{"formula": "intermediate in the aqueous cleavage of the Ti-N bond of Ti(OOH)(OH)2-NHTi(OH)3 (a cluster model of titanium nitride in peroxide) by HF2⁻", "case": "3 further explicit waters, etchant at 1 mol/L, a path on which the metal first binds the new group; at this point: with the bond whole and a new group other than water on the metal", "xc": "B3LYP-D4/C-PCM", "internuclear distance of the scissile Ti–N bond to the leaving group [Å]": 2.082, "length of the new Ti-F bond [Å]": 1.834, "angle subtended at the central atom by the added group and the leaving group [°]": 87}
{"formula": "fluorinated (-111) facet of m-HfO2 (θ_F = 18.3 nm⁻²)", "case": "surface Hf atom (bonded to 4 F and O, and to 2 N of the adsorbate; 0.4 Å above the adsorbate-free surface's top heavy atom) beside intact adsorbed Ta(NMe2)5, θ = 0.76 nm⁻²", "xc": "r2SCAN ΔSCF on r2SCAN+rVV10 geometries", "remark": "its lab check passed, but had no case like this; the surface is metastable, as it has a lower form; its calibration, in a metal, may not carry over; a bond of the surface opens; less sure for a transition metal in a compound", "Hf 4f7/2 core ionization energy (relative to the vacuum level of the surface with no adsorbate, calibrated using one experimental peak) [eV]": 24.55}
{"formula": "(110)-oriented Mo surface carrying 50% of a monolayer of O in threefold hollows with 2×1 ordering", "case": "reaction SiH3(NiPr2) → SiH3* + NiPr2* (dissociative adsorption), 1.12 nm² supercell", "xc": "r2SCAN+rVV10", "remark": "this method missed its lab check on barriers; a barrierless path may exist; a lower path may exist", "E_a from the adsorbed state [eV]": 1.19, "apparent barrier referenced to separated reactants [eV]": 0.48, "activation energy of the reverse reaction [eV]": 0.86, "energetic span of the reaction path (largest rise from any state to a later one) [eV]": 1.19}
{"formula": "reaction SiHCl3* → SiHCl2* + Cl* on Si-terminated PtSi(011) (axes b < a < c) precovered with 3.8 CH2CHCH2 per nm²", "case": "supercell area of 1.58 nm²", "xc": "rev-vdW-DF2", "remark": "this method missed its lab check on clean surfaces' barriers; the barrier may be too high, as the path starts above the reactants' lowest state; the layer rearranges into a higher form than its reference, and a lower one may exist; DFT didn't follow the whole path", "transition-state energy relative to the adsorbed reactant [eV]": 1.52, "E_a,rev (from separately adsorbed products) [eV]": 2.30, "transition-state energy referenced to the vapor-phase reactant [eV]": 1.08}
{"formula": "pristine W(110)", "case": "ordered monolayer of the phosphonic acid C18H39O3P (R-PO(OH)2 → RPO3H* + ½ H2, R = octadecyl)", "xc": "r2SCAN+rVV10 on rev-vdW-DF2 geometries", "remark": "not checked against measurements; a small difference, which magnifies errors", "ΔE per added molecule (3.54 → 4.04 molecules/nm², ΔE < 0 favorable) [eV]": -5.2, "ΔE per added molecule (4.04 → 4.72 molecules/nm², ΔE < 0 favorable) [eV]": -5.5}
{"formula": "hydroxylated α-cristobalite SiO2(101) (single silanols, 4.9 OH/nm²)", "case": "band of the symmetric C-H stretch of CH3 bonded to N (5 modes per cell) at the reacting site after the step La-O-H* + Hf(NMe2)4 → La-O-Hf(NMe2)3* + HNMe2 (earlier: LaCp3 binds at O-H and loses Cp as CpH, then H2O replaces the grafted group's Cp with OH, releasing CpH (twice)), 1.6 nm² surface cell", "xc": "r2SCAN+rVV10", "remark": "not checked against measurements; other bonds also changed, which the equation doesn't show; the product may have lower forms", "infrared band strength per cell for out-of-plane polarisation [km/mol]": 97}
{"formula": "reaction Al(CH3)2Cl* → Al(CH3)Cl* + CH3* on Al-terminated γ-TiAl(110) precovered with 6.6 I per nm²", "case": "supercell area of 1.37 nm²", "xc": "harmonic transition-state theory on r2SCAN+rVV10//rev-vdW-DF2", "remark": "the same calculation in rev-vdW-DF2 missed its lab check on clean surfaces' barriers; the saddle has no imaginary mode on a rigid slab; the surface itself rearranges; the layer rearranges into a higher form than its reference, and a lower one may exist; may include a further rebuilding of the surface; the slab's lower magnetic state isn't used; may be too fast, as any rise to the separated fragments isn't counted", "log₁₀ of the reaction probability per gas-surface collision at 300 °C, without blocking by the layer": -14.9}
{"formula": "2H-MoSe2 (P63/mmc) with Sb on 2.08% of the Se sites (6.7×10²⁰ cm⁻³)", "case": "bulk layered crystal, periodic array of neutral dopants, at the undoped r2SCAN+rVV10 lattice, no spin-orbit coupling", "xc": "LAK on r2SCAN+rVV10 geometries", "remark": "not checked against measurements", "energy of the conduction valley at 0.25 along K→H above the CBM, undoped host [eV]": 0.172, "doped-minus-undoped energy of the conduction valley at 0.25 of the way from K to H relative to the conduction band edge [eV]": 0.020, "K valley depth below the valence band maximum (undoped host) [eV]": 0.315, "change on doping of the energy by which the K valence valley sits below E_V [eV]": -0.092}
{"formula": "ligand dissociation Rh(CH3C(O)CHC(CH2)O)(C2H4)2* → Rh(C2H4)2* + CH3C(O)CHC(CH2)O* on the (100) facet of Rh", "xc": "harmonic transition-state theory on optB88-vdW//rev-vdW-DF2", "remark": "the same calculation in rev-vdW-DF2 missed its lab check on barriers; the barrier may be too low, as DFT didn't follow the whole path; the saddle is mainly another motion than the bond's breaking", "200 °C forward rate constant, log10(k/s⁻¹)": 6.7, "300 °C forward rate constant, log10(k/s⁻¹)": 7.7, "400 °C forward rate constant, log10(k/s⁻¹)": 8.4, "log10 k_b (s⁻¹ per site, unit coverages) at 300 °C": 3.4}
{"formula": "Si(001) with an overlayer of SiO2", "case": "O atom (bonded to 2 Si at 1.63 to 1.65 Å with an angle of 135°; 3.3 Å from the defect's centre; 0.2 Å into the amorphous SiO2 from the interface) at a Si dangling bond (backed by three Si, a centre of the Pb family) (charge 0; spin moment 1 μB; 1.0 Å into the Si from the interface) in a stack", "xc": "r2SCAN ΔSCF on HSE06 geometries", "remark": "atoms' shifts narrowly missed their lab check; one small model of the interface; the mean of any spin-split line", "ΔE_B(O 1s) referenced to the average line position inside the a-SiO2 layer without the defect [eV]": -1.03}
{"formula": "an extra Sc atom in hydrogenated amorphous silicon nitride (SiN:H) with 20% H", "case": "charge +1, Fermi level at mid-gap, mean over cells' lowest sites", "xc": "DD-PBE0 on r2SCAN geometries", "remark": "not checked against measurements; the glass is a bond-switching model; the guest binds to a flaw of the glass in some cells", "E_sol vs. isolated Sc atom [eV]": -5.45}
{"formula": "clean RuAl(110) surface with an adsorbed Fe_6 cluster", "case": "prior to any reaction with the substrate", "xc": "RPBE", "remark": "the same calculation in r2SCAN+rVV10 missed its lab check; its magnetic state differs between methods", "energy difference between heaped or upright and flat-lying structures (former minus latter) [eV]": 0.65}
{"formula": "reaction Ni(CH2CHCH2)(Cp)* → Ni(CH2CHCH2)* + (Cp)* on Si-terminated NiSi2(111) precovered with 5.2 H per nm²", "case": "supercell area of 1.15 nm²", "xc": "optB88-vdW//rev-vdW-DF2", "remark": "the same calculation in rev-vdW-DF2 missed its lab check on clean surfaces' barriers; DFT didn't follow the whole path; the clean surface's value is doubtful", "TS energy shift, covered minus clean surface, gas-referenced [eV]": 0.28}
{"formula": "amorphous In-Ga-Zn-O (In:Ga:Zn = 2:1:3)", "case": "O atom (bonded to 2 In and 2 Zn; to 2 In and 1 Zn without the defect; 3.34 Å from the defect) at an O vacancy holding two H (charge +2; as one H on metal and a hydroxyl; the missing O was bonded to 4 In; nearest metals In at 2.2 Å, In at 2.2 Å, In at 2.5 Å, Zn at 3.0 Å and In at 3.1 Å)", "xc": "DFT (r2SCAN)", "remark": "such values missed their lab check; a learned potential made the glass; includes a lasting rearrangement of the glass", "NQCC C_Q for ¹⁷O [MHz]": -3.40, "EFG asymmetry parameter η": 0.60}
{"formula": "a parallel bilayer of CdI2-type ZnBr2 on GaSe in AbbA CaB stacking", "case": "sites lettered from the bottom, anions in capitals, strained to a common lattice", "xc": "optB86b-vdW", "remark": "not checked against measurements; sensitive to the choice of valence shells", "total energy with respect to AbbA BcA stacking [meV per unit cell]": 1.13, "interlayer spacing d (between the facing atomic planes) [Å]": 3.252}
{"formula": "breaking of the germanium–oxygen bond of Ge(OH)F2-OSiH3, a cluster mimicking the oxide formed from SiGe, by the F⁻ ion in water", "case": "3 additional explicit water molecules, 1 M etchant, associative mechanism", "xc": "ωB97M-V/C-PCM//B3LYP-D4", "remark": "this method missed its lab check", "Gibbs free energy barrier at 25 °C (largest rise from the reactants or any preceding minimum) [kJ/mol]": 50.2, "per-bond log10 TST rate (rate in s⁻¹) for 1 M etchant at T = 25 °C": 4.0}
{"formula": "diffusion of the pair of substitutional S and a vacancy on Ru sites along the coincidence interface of RuAl(110) with Ta-terminated WC-type TaN(0001)", "case": "6:10 lattice match, 24.7° rotation, strains of 1.6% and -0.5% in TaN", "xc": "DFT (r2SCAN)", "remark": "this method missed its lab check; an idealized interface", "E_m along [001] [eV]": 3.84, "E_m along [1-10] [eV]": 3.84}
{"formula": "A-type lanthanum oxide", "case": "germanium replacing lanthanum, total magnetic moment 1 μB for q = 0 and 0 μB for q = -1, metastable configuration at q = 0", "xc": "HISS", "remark": "one charge is never the lowest (negative U); such values missed their lab check", "vertical optical emission energy, conduction band to defect, charge 0 before capture [eV]": 1.47, "vertical defect-to-conduction-band transition energy, initial charge -1 [eV]": 4.30}
{"formula": "gas-phase proton-transfer reaction WHBr4 + H2 → WH2Br3 + HBr", "xc": "ωB97X-D3(BJ)", "R_W–Br (reacting bond in reactant 1) [Å]": 2.42, "BO_Mayer(W–Br) of the reacting bond in reactant 1": 1.16, "q_Hirshfeld(W) in the first reactant [e]": 0.38, "H-H bond length (reacting bond, second reactant) [Å]": 0.76, "second-reactant H–H Mayer bond order for the bond that reacts": 1.00}
{"formula": "LaF3(0001)", "case": "ligand transfer F* + AlCl2(CH3) → Cl* + AlFCl(CH3), which hands Cl to a top La atom (originally bonded to 9 F), 1.33 nm² cell", "xc": "transition-state theory on rev-vdW-DF2//r2SCAN+rVV10", "remark": "r2SCAN+rVV10 missed its lab check on barriers; a higher saddle may lie on the way; a lower path may exist; other bonds change too; the products lie above the transition state", "base-10 logarithm of the forward rate constant in s⁻¹ at 150 °C, with the adsorbed state as the initial state": 1.8, "base-10 logarithm of the forward rate constant in s⁻¹ at 250 °C, with the adsorbed state as the initial state": 3.8, "base-10 logarithm of the forward rate constant in s⁻¹ at 350 °C, with the adsorbed state as the initial state": 5.1}
{"formula": "interstitial O in amorphous Ga-Zn oxide (Ga:Zn = 1:2)", "case": "at a site where it rests at charge 0 as a peroxide ion, with O bonded to Ga at 1.89 Å, Zn at 1.98 Å, and O bonded to Zn at 1.96 Å, Zn at 1.98 Å", "xc": "HSE06 (relaxed in HSE06)", "remark": "a learned potential made the glass; not checked against measurements, and a related check on crystals missed; one site in one model; includes a lasting rearrangement of the glass", "(0/−2) transition level above the valence band [eV]": 1.42}
{"formula": "a single W adatom on Al(111) with Cu in a quarter of its top layer", "xc": "r2SCAN+rVV10", "remark": "the adatom is metastable, as it's lower once it enters or rearranges the surface; the added element's arrangement is assumed", "shortest interatomic distance to Al at the equilibrium adsorption site (lowest in energy) [Å]": 2.53, "adatom height at the lowest-energy site, relative to the outermost atom of the clean surface [Å]": 1.94, "absolute Hirshfeld spin moment of the adatom at its most stable site [μB]": 2.89}
{"formula": "F-43m phase of AlP with S-for-P substitution at 6.25% of the P positions (doping level 1.5×10²¹ cm⁻³)", "case": "neutral dopants in a periodic supercell, undoped r2SCAN lattice parameters, without SOC", "xc": "HSE06 on r2SCAN geometries", "remark": "not checked against measurements", "VBM shift upon doping, with host-core alignment [eV]": -0.114, "band-unfolding weight of the VBM state [%]": 95, "S contribution to the valence band maximum [%]": 1.7, "shift of the conduction band minimum on doping, referenced to the host atomic cores [eV]": -0.110, "unfolded spectral weight of the conduction band minimum [%]": 99, "S character at the bottom of the conduction band [%]": 3.7}
{"formula": "wurtzite ZnO", "sg": "P63mc", "case": "Na on Zn's site next to a vacancy of O, net spin 0 μB at charge +1 and 1 μB at charge 0", "xc": "DFT (r2SCAN)", "remark": "one charge is never the lowest (negative U); one charge would lose its carrier to a band; such values missed their lab check", "structural relaxation energy of the q = +1 state from the atomic positions of the q = 0 state [eV]": 1.11, "S (q = +1, from the q = 0 geometry)": 72, "effective vibrational energy ħΩ of the charge +1 state along the +1/0 configuration coordinate [meV]": 13, "effective vibrational energy ħΩ of the charge 0 state along the +1/0 configuration coordinate [meV]": 13}